Computed values

With r2SCAN+rVV10, we obtain for CuFe$_{2}$IO$_{6}$ (R3) (remark: doubtful) a hole mass (harmonic mean over directions) of 6.879 m_e.